Hg4 Se1 Te3 [P$\bar{4}$3m] was studied in GGA-PBE, where its theoretical density equals 7.409 g/cm³, its mean nearest-neighbour distance equals 2.800 angstrom, its a-axis lattice constant equals 6.568 angstrom, its mean bond length at the Se site for 4-fold coordination equals 2.754 angstrom and its mean bond length at the Te site for 4-fold coordination equals 2.875 angstrom.
Cd1 In1 Sb2 Sr1 [P3m1] was studied in rVV10, where its DOS within ~0.4 eV of E$_F$ equals 0.296 states/eV per atom.
Within DFT-LDA, C2 Ge3 Sn3 [R3m] (remark: doubtful: the cell and its end members may not have kept one structure) is found to have a ΔE$_{mix}$ vs. P$\bar{4}$3m Sn$_3$C$_5$ and P$\bar{4}$3m Sn$_3$Ge$_5$ of 195.8 meV atom⁻¹.
P substituting for Ge (site 6 of 6) in SnSi2Ge3 [Cm] (8.33% P) was studied in GGA-PBEsol, where its a-axis lattice constant equals 17.49 angstrom, its b lattice parameter equals 4.060 angstrom, its c-axis lattice parameter equals 8.124 angstrom, its avg. dopant–NN distance (4 neighbors) equals 2.445 angstrom and its atomic volume change ΔΩ/Ω$_0$ equals -0.427 %.